Calculated properties

hydrogenated amorphous silicon, with 10% H (modelled as H12Si108), reaction Si-Si + H2 → Si-H + H-Si of one molecule with one Si-Si bond, at one 2.34 Å bond picked for a low transition state, with the attacked Si bonded to 4 Si, and the leaving Si to 4 Si at angles of 93°, 104° and 139° to the bond | transition-state theory on r2SCAN+rVV10 (remark: not checked against measurements; a learned potential made the glass; other bonds change too; may be several orders of magnitude too high; the highest of 3 saddles; rough, as the saddle's unstable mode wasn't resolved; no tunnelling or back reaction) | log10 of the rate constant in s⁻¹ (once the molecule is beside the bond, 25 °C): 2.5
monoclinic HfO2, B in an interstitial position, minimum-energy configuration at every charge state | DD-r2SCAN (remark: not checked against measurements) | lowest principal value of the elastic dipole (positive if it expands the crystal) (charge -1, Fermi level at the valence band top): 0.1 eV | middle principal value of the elastic dipole (positive if it expands the crystal) (charge -1, Fermi level at the valence band top): 7.7 eV | highest principal value of the elastic dipole (positive if it expands the crystal) (charge -1, Fermi level at the valence band top): 16.3 eV
hydrogen-doped SnO2 (P42/mnm) with [H_O] = 8.6×10²⁰ cm⁻³ (1.56% of that sublattice), periodically repeated neutral dopants, lattice constants fixed at the undoped r2SCAN values, no SOC | LAK on r2SCAN geometries (remark: the same calculation in HSE06 missed its lab check) | rise of the absorption edge (undoped host with as many electrons in rigid bands): 1.238 eV | optical effective mass (undoped host with as many electrons in rigid bands): 0.381 m_e | unscreened plasma energy (undoped host with as many electrons in rigid bands): 1.77 eV
ZrO2 in the antipolar Pbca structure, dual-substituted on the cation sublattice with 3.12% Lu and 3.12% Ta, fully relaxed, single Zr30LuTaO64 SQS | HSE06 on r2SCAN+rVV10 geometries (remark: not checked against measurements) | calculated band gap (counting any defect levels): 5.26 eV